crystal; space group; functional; result
BeZn2CdSe4; P-42m; SCAN; volume 22.4 Å³/atom
Sr2HgO2Br2; C2/m; HSE06+BSE; "binding energy of the lowest direct exciton 1.033 eV; energy of the lowest bright exciton 4.277 eV; refractive index at 589 nm with excitons 2.120"
YAl2CNO; R-3m; HSE06 hybrid DFT; theoretical smallest direct gap 1.962 eV
Zr3S2Se4; P3m1; r2SCAN+D3(BJ); formation energy -1.68 eV/atom